Q: What does r²SCAN give for a Ga atom (bonded to 4 O; 3.69 Å from the defect) at an O vacancy (charge 0; the missing O was bonded to 3 Ga; nearest metals Ga at 1.4 Å, Ga at 1.6 Å, Ga at 2.6 Å, Ga at 3.3 Å and Ga at 3.3 Å) in amorphous Ga-Zn-O with Ga:Zn = 5:1 (remark: not checked against measurements; a learned potential made the glass; includes a lasting rearrangement of the glass; with the core hole its sign may differ)?
A: The initial-state Ga 1s binding-energy shift (relative to its element's mean in the defect-free film) is 0.40 eV and the initial-state Ga 1s binding-energy shift (relative to the same atom without the defect) is 0.00 eV.

Q: What does r²SCAN give for a Ga atom (bonded to 4 O; 3.73 Å from the defect) at an O vacancy (charge 0; the missing O was bonded to 2 Ga and 1 Zn; nearest metals Ga at 1.4 Å, Ga at 1.6 Å, Zn at 2.4 Å, Ga at 3.1 Å and Ga at 3.3 Å) in amorphous Ga-Zn-O with Ga:Zn = 2:1 (remark: not checked against measurements; a learned potential made the glass; with the core hole its sign may differ)?
A: The initial-state Ga 1s binding-energy shift (relative to its element's mean in the defect-free film) is -0.04 eV and the initial-state Ga 1s binding-energy shift (relative to the same atom without the defect) is -0.26 eV.